First-principles data

Sc$_2$IrIn (space group Fm$\bar{3}$m, No. 225)
functional: r2SCAN+rVV10
shear modulus μ: 42 GPa
E-modulus: 113 GPa

TlCu$_3$In$_6$GeTeSe$_{12}$ (space group R3, No. 146)
functional: r2SCAN+rVV10
shear modulus μ: 16 GPa
E-modulus: 41 GPa

GdInWO$_6$ (space group Pna2$_1$, No. 33)
functional: r²SCAN
shear modulus μ: 74 GPa
E-modulus: 192 GPa

Li2TlAl (space group F-43m)
functional: r²SCAN
shear modulus μ: 28 GPa
E-modulus: 69 GPa

HoScHg (space group Pnma, No. 62)
functional: r²SCAN
shear modulus μ: 37 GPa
E-modulus: 95 GPa

Li$_4$B$_3$C$_5$ (space group P6$_3$/mmc, No. 194)
functional: r²SCAN
shear modulus μ: 151 GPa
E-modulus: 351 GPa

Fe$_2$F$_7$ (space group Imma, No. 74)
functional: r2SCAN+U
shear modulus μ: 21 GPa
E-modulus: 52 GPa

Ta$_3$W$_4$GeSi$_{13}$ (space group I4mm, No. 107)
functional: r2SCAN+rVV10
shear modulus μ: 185 GPa
E-modulus: 432 GPa

GdAlNb$_2$O$_6$ (space group Ima2, No. 46)
functional: r²SCAN
shear modulus μ: 78 GPa
E-modulus: 202 GPa

MgPtSn (space group F-43m)
functional: r²SCAN
shear modulus μ: 36 GPa
E-modulus: 96 GPa

ThOs$_4$As$_9$P$_3$ (space group R3, No. 146)
functional: r²SCAN
shear modulus μ: 110 GPa
E-modulus: 266 GPa

Ge$_2$As$_2$S$_7$ (space group Pna2$_1$, No. 33)
functional: r²SCAN
shear modulus μ: 6 GPa
E-modulus: 13 GPa